First-principles data

## Hf3Ni2IrAl3 [P-62m]
r2SCAN results
density: 10.68 g cm⁻³
crystal binding energy relative to isolated atoms: 5.93 eV/atom
total density of states (TDOS) at EF: 0.49 per eV per atom

## TbPd2Cd4 [Fmmm]
r2SCAN results
density: 9.68 g cm⁻³
total density of states (TDOS) at EF: 0.46 per eV per atom

## MgAg2In [Fm-3m]
r2SCAN results
density: 7.87 g cm⁻³
energy relative to the most stable decomposition products: -11 meV per atom
crystal binding energy relative to isolated atoms: 2.62 eV/atom
total density of states (TDOS) at EF: 0.20 per eV per atom

## Ni3TeO6 [R3]
r2SCAN+U results
density: 6.36 g cm⁻³

## PbNbS3 [Pma2]
r2SCAN results
density: 5.59 g cm⁻³
energy relative to the most stable decomposition products: 43 meV per atom
crystal binding energy relative to isolated atoms: 4.59 eV/atom
total density of states (TDOS) at EF: 0.41 per eV per atom

## RbNbF6 [P42/mmc]
PBE results
density: 1.57 g cm⁻³
energy relative to the most stable decomposition products: 46 meV per atom
crystal binding energy relative to isolated atoms: 4.98 eV/atom

## Ho5Tl3 [P63/mcm]
r2SCAN results
density: 10.50 g cm⁻³
energy relative to the most stable decomposition products: 10 meV per atom
total density of states (TDOS) at EF: 1.00 per eV per atom

## Ca8Ni [Fm-3m]
PBE results
density: 1.83 g cm⁻³
energy relative to the most stable decomposition products: -5 meV per atom
crystal binding energy relative to isolated atoms: 2.27 eV/atom
total density of states (TDOS) at EF: 0.99 per eV per atom

## CoTiVS4 [Imma]
r2SCAN results
density: 3.82 g cm⁻³
energy relative to the most stable decomposition products: 18 meV per atom
crystal binding energy relative to isolated atoms: 4.88 eV/atom
total density of states (TDOS) at EF: 0.40 per eV per atom

## V5Mo3MnSn [Cm]
PBE results
density: 8.21 g cm⁻³
energy relative to the most stable decomposition products: 45 meV per atom
crystal binding energy relative to isolated atoms: 5.37 eV/atom
total density of states (TDOS) at EF: 0.65 per eV per atom

## ordered Cd0.5Zn0.5Te [P-4m2]
r2SCAN results
density: 5.65 g cm⁻³
crystal binding energy relative to isolated atoms: 2.33 eV/atom

## Fe3(HPO4)2(OH)5·H2O [P1]
r2SCAN+rVV10 results
density: 2.99 g cm⁻³
energy relative to the most stable decomposition products: 41 meV per atom
crystal binding energy relative to isolated atoms: 4.52 eV/atom

## LiVSi2O6 [Pbcn]
r2SCAN+U results
density: 3.36 g cm⁻³
energy relative to the most stable decomposition products: -13 meV per atom

## Cs3YF6 [P21/c]
r2SCAN results
density: 4.19 g cm⁻³
crystal binding energy relative to isolated atoms: 4.71 eV/atom

## CrTaO4 [P21/c]
r2SCAN+U results
density: 7.52 g cm⁻³

## Gd4Pt2Au7Ga7 [P-4m2]
r2SCAN results
density: 12.15 g cm⁻³
energy relative to the most stable decomposition products: 10 meV per atom
crystal binding energy relative to isolated atoms: 4.29 eV/atom
total density of states (TDOS) at EF: 0.50 per eV per atom